Simulation summary

1. Li5NiN2 (Pmmm): r²SCAN (remark: the magnetic order is undecided) maximum atomic magnetic moment μ_max 0.76 μ_B, saturation magnetic polarisation Js 0.14 T, modulus of the electron spin polarization P(EF) 89 %, energy advantage of parallel spin alignment over the best alternative arrangement 4 meV per magnetic atom
2. Li4ZnAs2 (Pmn21): r2SCAN+rVV10 formation energy from the elements -0.71 eV/atom